Simulation summary

When Be$_{2}$Si$_{2}$As$_{3}$P in C2 is calculated with DFT (r2SCAN), the highest phonon frequency is 575 cm-1, the highest longitudinal phonon frequency at gamma is 575 cm-1, the mean phonon frequency is 323 cm-1, the Debye temperature of the mean phonon frequency is 619 K, the widest phonon gap is 100 cm-1 and the zero point energy is 60.0 meV/atom.
We ran DFT (r2SCAN) on Y2HfS5 in Pnma (at 300 K) and found that its lattice thermal conductivity within one 100 nm grain (a) is 1.8 W/(m K), its lattice thermal conductivity within one 100 nm grain (b) is 2.6 W/(m K) and its lattice thermal conductivity within one 100 nm grain (c) is 2.4 W/(m K).
When alpha-yttrium trialuminide is calculated with DFT (r2SCAN), the plasma energy is 4.5 eV, the root mean square Fermi speed is 0.68 ×10⁶ m/s, the states of both spins at Fermi level is 0.32 per eV per atom, the electron phonon coupling lambda is 0.27, the transport electron phonon coupling is 0.28 and the phonon energy below which half of the transport coupling lies is 26 meV.
When hole-type charge carriers in SrGaGeH in P3m1 is calculated with r2SCAN+SOC (remark: The undoped crystal's own electrons and holes change the coefficient by 10 μV/K or more up to 10¹⁸ per cm³ at 900 K, and the second set's often at heavier doping and lower temperature too. Those values hang on the gap, and on giving electrons and holes the same relaxation time. r2SCAN usually makes a gap too narrow. HSE06 gives these bands a gap of 0.97 eV), the highest power factor over relaxation time (300 K) is 6.3 ×10¹⁰ W/(m K² s), the highest power factor over relaxation time (600 K) is 22 ×10¹⁰ W/(m K² s) and the highest power factor over relaxation time (900 K) is 46 ×10¹⁰ W/(m K² s).
We ran r2SCAN+SOC on hole-type charge carriers in monoclinic germanium phosphide (remark: The undoped crystal's own electrons and holes change the coefficient by 10 μV/K or more up to 10¹⁹ per cm³ at 900 K, and the second set's often at heavier doping and lower temperature too. Those values hang on the gap, and on giving electrons and holes the same relaxation time. r2SCAN usually makes a gap too narrow. HSE06 gives these bands a gap of 1.10 eV) and found that its Seebeck coefficient at 600 K (doping 1e+18 per cm³) is 551 μV/K, its Seebeck coefficient at 600 K (doping 1e+19 per cm³) is 359 μV/K, its Seebeck coefficient at 600 K (doping 1e+20 per cm³) is 172 μV/K and its Seebeck coefficient at 600 K (doping 1e+21 per cm³) is 38 μV/K.
We ran DFT (r2SCAN) on Ge$_{2}$ON$_{2}$ in Cmc2$_{1}$ (at 300 K) and found that its lattice thermal conductivity (a) is 32 W/(m K), its lattice thermal conductivity (b) is 46 W/(m K) and its lattice thermal conductivity (c) is 50 W/(m K).
When holes in Cu3PSe4 in Pmn21 is calculated with r2SCAN+SOC (remark: The undoped crystal's own electrons and holes change the coefficient by 10 μV/K or more up to 10¹⁹ per cm³ at 600 K and up to 10²⁰ at 900 K, and the second set's often at heavier doping and lower temperature too. Those values, of which some even have their sign reversed, hang on the gap, and on giving electrons and holes the same relaxation time. r2SCAN usually makes a gap too narrow. HSE06 gives these bands a gap of 1.02 eV), the Seebeck coefficient at 600 K (doping 1e+18 per cm³) is -23 μV/K, the Seebeck coefficient at 600 K (doping 1e+19 per cm³) is 359 μV/K, the Seebeck coefficient at 600 K (doping 1e+20 per cm³) is 225 μV/K and the Seebeck coefficient at 600 K (doping 1e+21 per cm³) is 104 μV/K.
We ran DFT (r2SCAN) on SrAs$_{2}$O$_{6}$ in P-31m and found that its strongest infrared line is 521 cm-1, its strongest infrared line's intensity is 2768 km/mol, its total infrared intensity is 5704 km/mol and its highest polar longitudinal frequency is 779 cm-1.
We ran DFT (r2SCAN) on potassium hexanitroruthenate(II) in R-3 and found that its highest phonon frequency is 1402 cm-1, its mean phonon frequency is 470 cm-1, its Debye temperature of the mean phonon frequency is 902 K, its widest phonon gap is 439 cm-1, its zero point energy is 87.4 meV/atom and its isochoric specific heat at 298 K is 0.741 J/(g K).
When Pt$_{3}$Ge in I4/mcm is calculated with r2SCAN+SOC (remark: The undoped crystal's own electrons and holes change the coefficient by 10 μV/K or more up to 10²¹ per cm³ at 300 K, up to 10²¹ at 600 K and up to 10²¹ at 900 K, and the second set's often at heavier doping and lower temperature too. Those values hang on the overlap, and on giving electrons and holes the same relaxation time. HSE06 gives these bands no gap), the undoped Seebeck coefficient (300 K) is 39 μV/K, the undoped Seebeck coefficient (600 K) is 31 μV/K and the undoped Seebeck coefficient (900 K) is 18 μV/K.
We ran DFT (r2SCAN) on AgZnInF$_{6}$ in P-31c and found that its highest phonon frequency is 492 cm-1, its highest longitudinal phonon frequency at gamma is 492 cm-1, its mean phonon frequency is 235 cm-1, its Debye temperature of the mean phonon frequency is 450 K, its widest phonon gap is 23 cm-1 and its zero point energy is 43.6 meV/atom.
We ran HSE06+SOC on n-type carriers in HgZn$_{3}$S$_{4}$ in Pmn2$_{1}$ and found that its Seebeck coefficient at 600 K (doping 1e+18 per cm³) is -372 μV/K, its Seebeck coefficient at 600 K (doping 1e+19 per cm³) is -186 μV/K and its Seebeck coefficient at 600 K (doping 1e+20 per cm³) is -59 μV/K.
When beta-Cu2HgI4 in I-42m is calculated with r2SCAN and r2SCAN+rVV10, the largest Pockels coefficient is 14.5 pm/V, the largest n3r is 239 pm/V and the largest n3r over the permittivity along the field is 26.2 pm/V.
When YCuSeS in P3m1 is calculated with DFT (r2SCAN) (remark: signs depend on the cell's orientation), the Pockels coefficient (r33) is 3.40 pm/V, the Pockels coefficient (r22) is -1.03 pm/V, the Pockels coefficient (r51) is -0.35 pm/V and the Pockels coefficient (r13) is 0.08 pm/V.
We ran r2SCAN+SOC on n-type carriers in La$_{3}$BiO$_{6}$ in R-3 (remark: The electrons are so heavy that they may hop rather than move in bands, which the calculation assumes) and found that its Seebeck coefficient at 300 K (doping 1e+18 per cm³) is -729 μV/K, its Seebeck coefficient at 300 K (doping 1e+19 per cm³) is -531 μV/K, its Seebeck coefficient at 300 K (doping 1e+20 per cm³) is -332 μV/K and its Seebeck coefficient at 300 K (doping 1e+21 per cm³) is -130 μV/K.
We ran r2SCAN+U on laihunite (Fe$_{3}$Si$_{2}$O$_{8}$) (at 600 K) and found that its frequency below which heat is carried in 100 nm grains (50%) is 86 cm-1 and its frequency below which heat is carried in 100 nm grains (90%) is 235 cm-1.
We ran HSE06+SOC on hole-type charge carriers in Tl$_{2}$TiF$_{6}$ in P-3m1 and found that its Seebeck coefficient at 300 K (doping 1e+18 per cm³) is 670 μV/K, its Seebeck coefficient at 300 K (doping 1e+19 per cm³) is 472 μV/K, its Seebeck coefficient at 300 K (doping 1e+20 per cm³) is 279 μV/K and its Seebeck coefficient at 300 K (doping 1e+21 per cm³) is 121 μV/K.
When CsAlF4 in P-62m (at 300 K) is calculated with DFT (r2SCAN), the median speed (heat carriers along the best direction) is 2.3 km/s and the median lifetime (heat carriers along the best direction) is 0.95 ps.
We ran r2SCAN+rVV10 on CaIn2SnTe4 in P2/m (at 300 K) and found that its frequency below which heat is carried (50%) is 42 cm-1 and its frequency below which heat is carried (90%) is 75 cm-1.
When n-type carriers in Ag$_{2}$HgSiTeS$_{3}$ in Cm is calculated with HSE06+SOC, the highest power factor over relaxation time (300 K) is 3.0 ×10¹⁰ W/(m K² s), the highest power factor over relaxation time (600 K) is 12 ×10¹⁰ W/(m K² s) and the highest power factor over relaxation time (900 K) is 24 ×10¹⁰ W/(m K² s).
We ran r2SCAN+SOC on n-type carriers in NaTbSe$_{2}$ in R-3m and found that its Seebeck coefficient at 900 K (doping 1e+18 per cm³) is -672 μV/K, its Seebeck coefficient at 900 K (doping 1e+19 per cm³) is -474 μV/K, its Seebeck coefficient at 900 K (doping 1e+20 per cm³) is -280 μV/K and its Seebeck coefficient at 900 K (doping 1e+21 per cm³) is -114 μV/K.
We ran r2SCAN+rVV10 on WZ indium phosphide and found that its vibrational free energy (50 K) is 38 meV/atom, its vibrational free energy (100 K) is 34 meV/atom, its vibrational free energy (200 K) is 15 meV/atom, its vibrational free energy (298 K) is -13 meV/atom, its vibrational free energy (600 K) is -140 meV/atom and its vibrational free energy (1000 K) is -368 meV/atom.
When V$_{2}$Se$_{9}$ in C2/c is calculated with r2SCAN+rVV10 and PBEsol+U, the highest polar longitudinal frequency is 345 cm-1.
We ran r2SCAN+U on TiTaO$_{4}$ in I4$_{1}$md (at 600 K) and found that its frequency below which heat is carried in 100 nm grains (50%) is 79 cm-1 and its frequency below which heat is carried in 100 nm grains (90%) is 293 cm-1.
When LaAgOSe in P4/nmm (at 300 K) is calculated with DFT (r2SCAN), the median speed (heat carriers along the worst direction) is 2.2 km/s and the median lifetime (heat carriers along the worst direction) is 8.7 ps.
When Sr$_{2}$LaSbO$_{6}$ in R-3 is calculated with DFT (r2SCAN), the electron Frohlich coupling is 2.32, the electron polaron binding is 134 meV, the electron polaron mass is 0.72 m_e, the hole Frohlich coupling is 5.89 and the mean longitudinal polar phonon is 56 meV.
We ran DFT (r2SCAN) on MnSc2Se4 in Fd-3m and found that its rms displacement along one axis at 298 K (Mn) is 0.105 Å, its rms displacement along one axis at 298 K (Sc) is 0.103 Å and its rms displacement along one axis at 298 K (Se) is 0.098 Å.
When barium magnesium pyrophosphate in P2$_{1}$/c is calculated with DFT (r2SCAN), the electron Frohlich coupling is 3.12, the electron polaron binding is 168 meV, the electron polaron mass is 1.0 m_e and the mean longitudinal polar phonon is 52 meV.
We ran r2SCAN+SOC on hole-type charge carriers in cesium hydrogen selenate in P2$_{1}$/c (remark: The holes are so heavy that they may hop rather than move in bands, which the calculation assumes) and found that its Seebeck coefficient at 600 K (doping 1e+18 per cm³) is 833 μV/K, its Seebeck coefficient at 600 K (doping 1e+19 per cm³) is 634 μV/K, its Seebeck coefficient at 600 K (doping 1e+20 per cm³) is 436 μV/K and its Seebeck coefficient at 600 K (doping 1e+21 per cm³) is 237 μV/K.
When La$_{2}$CoGaO$_{6}$ in R-3 is calculated with r2SCAN+U, the vibrational free energy (50 K) is 61 meV/atom, the vibrational free energy (100 K) is 60 meV/atom, the vibrational free energy (200 K) is 50 meV/atom, the vibrational free energy (298 K) is 32 meV/atom, the vibrational free energy (600 K) is -58 meV/atom and the vibrational free energy (1000 K) is -235 meV/atom.
We ran DFT (r2SCAN) on inverse spinel magnesium indium oxide in Imma (at 600 K) and found that its lattice thermal conductivity (a) is 8.7 W/(m K), its lattice thermal conductivity (b) is 9.5 W/(m K) and its lattice thermal conductivity (c) is 8.1 W/(m K).
We ran r2SCAN+SOC on Ga$_{2}$SnTe in I-42d (remark: The undoped crystal's own electrons and holes change the coefficient by 10 μV/K or more up to 10¹⁹ per cm³ at 600 K and up to 10¹⁹ at 900 K, and the second set's often at heavier doping and lower temperature too. Those values, of which some even have their sign reversed, hang on the gap, and on giving electrons and holes the same relaxation time. r2SCAN usually makes a gap too narrow. HSE06 gives these bands a gap of 0.56 eV) and found that its undoped Seebeck coefficient with scattering by density of states (300 K) is -312 μV/K, its undoped Seebeck coefficient with scattering by density of states (600 K) is -147 μV/K and its undoped Seebeck coefficient with scattering by density of states (900 K) is -112 μV/K.